Computed values

At the DFT (r2SCAN) level, wurtzite GaN with In on 33.3% of the cation sites ((0001) film at +1% biaxial strain, one quasi-random Ga32In16N48 cell, single domain) (remark: not checked against measurements) shows an e33 of 1.05 C m⁻², an e31 of -0.38 C m⁻², an e15 of -0.28 C m⁻² and a thin-film piezoelectric stress constant e31,f (clamped) of -0.70 C m⁻². At the harmonic transition-state theory on r2SCAN+rVV10//rev-vdW-DF2 level, the formation of Mo(CO)4* and NH* from Mo(NH)(CO)4* on the Mo/N-terminated (001) facet of β-phase Mo2N (remark: the same calculation in rev-vdW-DF2 missed its lab check on barriers; a bond is so stretched that an adsorbate may be little more than its pieces; a ligand is bound by another atom than usual) shows a log10 k_b (s⁻¹ per site, unit coverages) at 300 °C of 6.7. According to DFT (r2SCAN), an O atom (bonded to 2 Ga and 1 Zn; 3.43 Å from the defect) at an O vacancy (charge +2; the missing O was bonded to 2 In and 2 Ga; nearest metals In at 2.3 Å, Ga at 2.5 Å, In at 2.6 Å, Ga at 3.0 Å and Ga at 3.3 Å) in amorphous InGaZnO4 of low density (5.53 g/cm³) (remark: not checked against measurements; a learned potential made the glass; without the cell's charged background, about 0.2 eV higher per unit of positive charge; with the core hole its sign may differ) has an initial-state O 1s core-level binding energy shift relative to the O average in the defect-free film of -0.41 eV and an O 1s binding energy shift without final-state effects, relative to the same atom in the absence of the defect of -0.05 eV. According to HSE06 ΔSCF on r2SCAN+rVV10 geometries, a C atom (in C7H11Ru; bonded to 2 H, C and Ru; one of 2 alike) of the adsorbed product of the step O-H* + Ru(EtCp)(dmpd) → O-Ru(dmpd)* + EtCpH (dmpd = 2,4-dimethylpentadienyl) on (101) face of alpha-cristobalite SiO2 carrying 4.9 hydroxyls per square nanometre as single silanols (θ = 0.61 nm⁻²) (remark: not checked against measurements; the product may have lower forms) has a core-level C 1s binding-energy shift (relative to C bonded to 2 H, C and Ru in gaseous Ru(EtCp)(dmpd)) of 0.68 eV. At the DFT (PBEsol) level, the Σ13 (510)[001] symmetric tilt grain boundary in θ-CuAl2 (remark: not checked against measurements; a lower structure may exist) shows an interfacial work of separation of 2.43 J m⁻². According to CCSD(T)//ωB97X-D3(BJ), Cl atom loss from gaseous SnCl3(OH) to form SnCl2(OH) (remark: not checked against measurements) has an energy required to break the bond at T = 0 K of 3.65 eV. At the ωB97M-V/C-PCM//B3LYP-D4 level, the aqueous-phase reaction between Si(OH)3(CH3) and H2O2 forming Si(OH)3(OCH3) and H2O (1 M undissociated species in pure water, implicit solvent only) (remark: checked against only a few measurements) shows a ΔG of reaction (25 °C) of -328.7 kJ/mol. According to a mean-field microkinetic model on RPBE//rev-vdW-DF2 (worse than guessing on published processes), Ni(PF3)4/SiH4 thermal ALD of NiSi (Ni(PF3)4 dosed first) on Ni/Si-terminated NiSi(111) (doses: 10 Pa for 2 s then 100 Pa for 10 s, with 5 s purges) (remark: this model missed its lab check; no growth of NiSi; that may be false, as this functional puts deposition too far uphill) has a net Ni gain per ALD cycle at a substrate temperature of 100 °C of 0.00 atoms/nm², a net Si gain per ALD cycle at a substrate temperature of 100 °C of 0.00 atoms/nm², a net Ni gain per ALD cycle at a substrate temperature of 400 °C of 0.00 atoms/nm² and a net Si gain per ALD cycle at a substrate temperature of 400 °C of 0.00 atoms/nm². At the DFT (r2SCAN) level, Pt on Ti's site in TiSi [Pnma] (remark: not checked against measurements) shows a relative formation energy of Pt (most stable site = 0) under extreme Ti-rich conditions, at which a native defect forms at no energy cost of 4.37 eV, a relative formation energy of Pt (most stable site = 0) under extreme Si-rich conditions, at which a native defect forms at no energy cost of 0.00 eV and a ΔE_f relative to the most stable Pt site (midpoint chemical potentials) of 0.86 eV. At the rev-vdW-DF2 level, the band of the symmetric Ru-F stretch of F bonded to three Ru (one mode per cell) at the reacting site before the step F* + BF2* → BF3 (earlier: BF3 dissociates at its bond to F) on pristine Ru(0001) (A_cell = 1.0 nm²) (remark: such values missed their lab check in r2SCAN+rVV10) shows a harmonic frequency of 369 cm-1. At the r2SCAN-D4//rev-vdW-DF2 level, the sublimation 1/2 Nb2(C6H7P)4Cl8(s) → NbC12Cl4H14P2(g) (C6H7P has SMILES Pc1ccccc1) (molecular crystal of Pbca symmetry, primitive cell containing 4 formula units) (remark: the same calculation in rev-vdW-DF2 missed its lab check on differences between like compounds) shows a magnitude of the static lattice energy (vibrations neglected) of 175.0 kJ/mol and an estimated sublimation enthalpy ΔH_sub at 298 K (static ΔE_sub − 2RT) of 170.0 kJ/mol. According to transition-state theory on r2SCAN+rVV10, the reaction PhSH → S* + C6H5* + H* (in which further bonds part too; PhSH = benzenethiol) on pristine Mo(110) (at a gas pressure of 10 Pa, in a 1.12 nm² simulation cell) (remark: this method missed its lab check on sticking probabilities; with estimated vibrations) has a log10(ν / s⁻¹) of the reaction out of the adsorbed state at 250 °C of 13.0 and a log10[k(250 °C)/s⁻¹] for the adsorbed precursor state reacting of 7.4. According to hybrid DFT (HSE06), an O-site vacancy complexed with an O-site vacancy (V_O–V_O) in tetragonal GeO2 (charge-state-specific ground-state geometry) (remark: not checked against measurements) has a ΔE^f (q = +2, E_F = E_v, hydrostatic, ΔV/V_0 = -1.5%) of 80 meV, a ΔE^f (q = +2, E_F = E_v, hydrostatic, ΔV/V_0 = +1.5%) of -96 meV, a formation energy at -2% (001) biaxial strain relative to the unstrained crystal, charge state +2, Fermi level at the valence band maximum of 366 meV, a formation energy at +2% (001) biaxial strain relative to the unstrained crystal, charge state +2, Fermi level at the valence band maximum of -489 meV, a ΔE_f (q = +2, E_F = E_VBM) at -1% strain under uniaxial stress along [100] of 41 meV and a ΔE_f (q = +2, E_F = E_VBM) at +1% strain under uniaxial stress along [100] of -77 meV. According to BEEF-vdW on rescaled rev-vdW-DF2 geometries, B_Ni in NiSi2(111) (Si-terminated, site depth 3.8 Å) (remark: the same calculation in rev-vdW-DF2 missed its lab check on pure metals) has a substitution energy of B for Ni (B referenced to gas-phase BH3 minus 3/2 H2, Ni to ferromagnetic bulk Ni) of 2.19 eV. According to DFT (PBEsol), the band of the rock of CH3 bonded to N (mixed with the antisymmetric deformation of CH3 bonded to N; the highest in wavenumber of 3 such; 3 modes per cell) at the reacting site after the step O-H* + Hf(NMe2)4 → O-Hf(NMe2)3* + HNMe2 on Ge(100)-(2×1):H,OH (one of each per dimer, OH at the same end of every dimer in a row) (A_cell = 1.3 nm²) (remark: the product may have lower forms) has an intensity-weighted band centre (harmonic) of 1230 cm-1. According to PBE0-D3(BJ)//ωB97X-D3(BJ), the gas-phase dissociative electron attachment e⁻ + GaH(NH2)2 → GaH(NH2) + NH2⁻ (remark: not checked against measurements) has a thermochemical threshold E_th(0 K) of 3.21 eV.